bond scission in SiH2N(CH3)2* to give N(CH3)2* and SiH2* on NiSi(010) with a mixed Ni–Si termination (axis convention b < a < c) by optB88-vdW//rev-vdW-DF2 (remark: the same calculation in rev-vdW-DF2 missed its lab check) => ETS − EIS, with the adsorbed reactant as initial state 0.19 eV
the reaction Ni(CH2CHCH2)2* → Ni(CH2CHCH2)(CH2CHCH)* + H* on Ni-terminated δ-Ni2Si(100) (axes b < a < c) precovered with 5.7 Cl per nm², 1.05 nm² cell by r2SCAN+rVV10//rev-vdW-DF2 (remark: the same calculation in rev-vdW-DF2 missed its lab check on clean surfaces' barriers) => ETS − EIS, with the adsorbed reactant as initial state 1.06 eV, ETS − E(gas-phase reactant) -0.96 eV
CoSi2(110), Co/Si-terminated: CN* → C* + N* by rev-vdW-DF2 (remark: this method missed its lab check) => ETS − EIS, with the adsorbed reactant as initial state 1.33 eV
elementary step Zr(CH3C(CH2)CH3)Br3* → ZrBr3* + CH3C(CH2)CH3* on Al-terminated D0_23 ZrAl3(110) by rev-vdW-DF2 (remark: this method missed its lab check; close to its periodic image, so may depend on the cell's size) => ETS − EIS, with the adsorbed reactant as initial state 1.12 eV
reaction Cu(iPr-amd)* → Cu(CH3CH(CH2)NC(CH3)NCH(CH3)CH3)* + H* on Al-terminated θ-CuAl2(001) precovered with 1.1 iPr-amd per nm², 1.83 nm² cell, iPr-amd: N,N'-diisopropylacetamidinate by r2SCAN+rVV10//rev-vdW-DF2 (remark: the same calculation in rev-vdW-DF2 missed its lab check on clean surfaces' barriers) => ETS − EIS, with the adsorbed reactant as initial state 1.64 eV, ETS − E(gas-phase reactant) -3.14 eV, ΔΔE_TS (covered − clean, each vs. gas phase) 0.07 eV
Mo(C6H6)2(ads) → Mo(C6H6)(ads) + C6H6(ads) on Si-terminated MoSi2(112) (tetragonal phase) precovered with 19.4×10¹⁴ Mo atoms/cm², 1.65 nm² cell by rev-vdW-DF2 (remark: this method missed its lab check on clean surfaces' barriers; the surface itself rearranges; an adsorbed state may be short-lived; the barrier may be far too high, as the path may not begin at the reactant's lowest pose; only an estimate, as no saddle converged) => ETS − EIS, with the adsorbed reactant as initial state 1.84 eV
CHCC* → CHC* + C* on Al-terminated NiAl(100) by r2SCAN+rVV10//rev-vdW-DF2 (remark: the same calculation in rev-vdW-DF2 missed its lab check; a much lower path may exist) => ETS − EIS, with the adsorbed reactant as initial state 2.17 eV
the reaction Rh(CH2CHCHCH2)(Cp)* → Rh(cyclo[CCHCHCHCH])(CH2CHCHCH2)* + H* on Rh(211) precovered with 7.9 NH per nm², 1.78 nm² cell by r2SCAN+rVV10//rev-vdW-DF2 (remark: the same calculation in rev-vdW-DF2 missed its lab check on clean surfaces' barriers; the slab's lower magnetic state isn't used) => ETS − EIS, with the adsorbed reactant as initial state 0.46 eV, ETS − E(gas-phase reactant) -0.73 eV
(CH3)2NNH2* → CH3N(CH2)NH2* + H* on ethylbenzene-precovered Mo(110) (1.7 molecules/nm²), 1.75 nm² cell, PhEt: ethylbenzene by rev-vdW-DF2 (remark: this method missed its lab check on clean surfaces' barriers; the search may have missed a lower arrangement of the layer) => ETS − EIS, with the adsorbed reactant as initial state 0.34 eV
NH3(ads) → NH2(ads) + H(ads) on Ru(10-15) with 0.6 nm⁻² of preadsorbed para-cymene, 1.69 nm² cell, cymene: p-cymene by rev-vdW-DF2 (remark: this method missed its lab check on clean surfaces' barriers; the barrier may be too high, as the path starts above the reactants' lowest state; the search may have missed a lower arrangement of the layer) => ETS − EIS, with the adsorbed reactant as initial state 0.86 eV, Ea of the reverse step, with the products adsorbed apart as the reference 1.61 eV
the reaction CHCHCCC* → CHCHC* + C2* on Al/Cu-terminated η2-CuAl(001) (axes b < c < a) by rev-vdW-DF2 (remark: this method missed its lab check; the surface itself rearranges) => ETS − EIS, with the adsorbed reactant as initial state 1.51 eV
CH2CF2* dissociation to CHCF2* + H* at the (100) surface of iridium by rev-vdW-DF2 (remark: this method missed its lab check) => ETS − EIS, with the adsorbed reactant as initial state 0.41 eV, ETS − E(gas-phase reactant) -1.25 eV
reaction Hf(NH2)Cp2Cl* → HfCp2(NH)Cl* + H* on Hf/N-terminated HfN(100) by optB88-vdW//rev-vdW-DF2 (remark: the same calculation in rev-vdW-DF2 missed its lab check) => ETS − EIS, with the adsorbed reactant as initial state 1.54 eV
the reaction CHCHCHCHC* → CHCHCHC* + CH* on Si-terminated HfSi(210) (axes b < c < a) by r2SCAN+rVV10//rev-vdW-DF2 (remark: the same calculation in rev-vdW-DF2 missed its lab check; the barrier may be too low, as DFT didn't follow the whole path) => ETS − EIS, with the adsorbed reactant as initial state 1.13 eV
cyclo[CCHCHCHCHCH](ads) → CHCHCHCHCHC(ads) on Co(0001) by RPBE//rev-vdW-DF2 => ETS − EIS, with the adsorbed reactant as initial state 0.76 eV
reaction Ti(CH3CH(CH3)O)4* → Ti(CH3CH(CH3)O)3* + CH3CH(CH3)O* on Si-terminated C54-TiSi2(111) precovered with 3.3 N(CH3)2 per nm², 1.82 nm² cell by RPBE//rev-vdW-DF2 (remark: only an estimate, as no saddle converged; the reactant is unbound in this method, so this means little) => ETS − EIS, with the adsorbed reactant as initial state 2.57 eV